Calculated properties

formula & symmetry & system & method & remark & formation energy [eV] \\
\hline
InGaAl4As6 & P3m1 & neutral As vacancy (site 3 of 6), 48-atom cell, from the pure elements & LDA & doubtful: it includes the strain energy of another functional's geometry & 3.91 \\
CaCdI$_{4}$ & #12 & neutral oxygen interstitial ($\mathrm{O_{i}}$), 36-atom cell, from the pure elements & LDA & doubtful: it includes the strain energy of another functional's geometry & -0.58 \\
V$_{2}$CrGaO$_{6}$ & #146 & neutral vanadium-site vacancy ($\mathrm{v_{V}}$) (site 2 of 2), 40-atom cell, from the pure elements & HSE06 & doubtful: it includes the strain energy of another functional's geometry & 5.61 \\
Mo$_{2}$Si & #140 & neutral oxygen interstitial ($\mathrm{O_{i}}$), 24-atom cell, Si-rich & vdW-DF2 & doubtful: it includes the strain energy of another functional's geometry & 0.47 \\
PtGeTe & #198 & neutral germanium interstitial ($\mathrm{Ge_{i}}$), 24-atom cell, from the pure elements & SOGGA & doubtful: it includes the strain energy of another functional's geometry & 2.56 \\
HfTiGe$_{2}$O$_{8}$ & #3 & neutral oxygen-site vacancy ($\mathrm{V_{O}}$) (site 3 of 4), 24-atom cell, from the pure elements & HSE06 & doubtful: it includes the strain energy of another functional's geometry & 4.01 \\
Pt$_{7}$Cu$_{2}$ & #162 & neutral boron interstitial ($\mathrm{B_{i}}$), 27-atom cell, Pt-rich & r2SCAN & - & -0.08 \\
Zr$_{3}$Ta$_{2}$Ti$_{3}$Si$_{8}$ & #6 & neutral zirconium-site vacancy ($\mathrm{V_{Zr}}$) (site 2 of 3), 32-atom cell, from the pure elements & PET-OMat-S (machine-learned potential) & - & 3.44 \\
Zr$_{2}$PtGa$_{3}$ & #194 & neutral platinum-site vacancy ($\mathrm{V_{Pt}}$), 36-atom cell, from the pure elements & PBEsol & - & 2.97 \\
Ag3CuCo2Sn2 & R-3m & neutral Cu-on-Co antisite, 32-atom cell, from the pure elements & r2SCAN & doubtful & -0.26 \\
TaMoS$_{3}$Se & #160 & neutral selenium-on-sulfur antisite ($\mathrm{Se_{S}}$) (site 2 of 3), 24-atom cell, from the pure elements & vdW-DF-C09 & doubtful: it includes the strain energy of another functional's geometry & 0.84 \\
GaSF & - & neutral sulfur-site vacancy ($\mathrm{V_{S}}$) in a sheet, 48-atom cell, from the pure elements & WC & doubtful: it includes the strain energy of another functional's geometry & 3.13 \\
BaAg$_{3}$In$_{4}$ & #123 & neutral silver-site vacancy ($\mathrm{V_{Ag}}$) (8-fold site), 32-atom cell, from the pure elements & r2SCAN & - & 0.42 \\
Y$_{2}$Cu$_{2}$GeSn & #156 & neutral tin-site vacancy ($\mathrm{V_{Sn}}$), 24-atom cell, from the pure elements & r2SCAN+SOC & doubtful: it includes the strain energy of another functional's geometry & 3.14 \\
Sc$_{6}$Sb$_{5}$Se & #12 & neutral oxygen interstitial ($\mathrm{O_{i}}$), 36-atom cell, from the pure elements & HSE06 & doubtful: it includes the strain energy of another functional's geometry & -2.55 \\
ScNi$_{3}$B$_{2}$ & #74 & neutral nickel-site vacancy ($\mathrm{V_{Ni}}$) (4-fold site), 36-atom cell, from the pure elements & SOGGA11 & doubtful: it includes the strain energy of another functional's geometry & 1.48 \\